First-principles data

Q: What does Stillinger-Weber (force field) give for a (010)-oriented ordered Hg0.2Zn0.8Se0.2Te0.8 surface (space group Cm) (8.6 Å film)?
A: The γ_surf is 0.66 J m-2.

Q: What does PET-OMat-S (machine-learned potential) give for Zn6AgAu8 (space group R-3)?
A: The formation energy is -0.15 eV per atom.

Q: What does SevenNet-l3i5 (machine-learned potential) give for Ti4Mo3 (space group R-3m)?
A: The shear modulus (VRH average) is 21.13 GPa, the modulus of elasticity (Hill average) is 60.97 GPa, the c11 is 208.9 GPa, the c12 is 174.5 GPa, the c13 is 154.5 GPa and the c33 is 220.8 GPa.

Task: estimate the DFT (r2SCAN) result for SnInAu (space group C2/m).
Answer: a 7.614 Å, unit-cell parameter b 4.451 Å, c-axis length 9.135 Å, crystallographic density Dx 9.636 g/cm3, mean distance to the closest neighbouring atom 2.791 Å and average distance from Sn to its 3 nearest neighbors 2.869 Å

Q: What does HISS give for VPt8 (space group I4/mmm)?
A: The volume per atom is 14.6 Å3/atom.

Task: estimate the DFT (r2SCAN) result for MnCuIn2 (space group P4/mmm).
Answer: volume per atom 17.5 Å3/atom

Q: What does PET-OMat-S (machine-learned potential) give for a Ni-for-Pd substitution (site 3 of 3) in ZnPd5Ti4 (space group P4/mmm) (1 in 20)?
A: The substitutional energy is 0.60 eV.

Task: estimate the vdW-DF-cx result for a nanosheet of Mo2WS5Te (space group Cm) (3 layers) (remark: doubtful).
Answer: ionization potential (IP) 3.76 eV